(001) Ni$_2$MnGe$_2$ surface in Cmcm, 5.0 Å slab by PBE -> work function 4.89 eV
ScAuSSe in P3m1, nanosheet, 2L by PBE+D3(BJ) (remark: doubtful) -> work function 5.09 eV
(010) Ti$_2$TaC$_3$ surface in Immm, 4.4 Å slab by PBE -> work function 3.56 eV
(010) GaAlSc$_4$N$_6$ surface in C2/m, 4.6 Å slab by r2SCAN+D3(BJ) -> work function 3.05 eV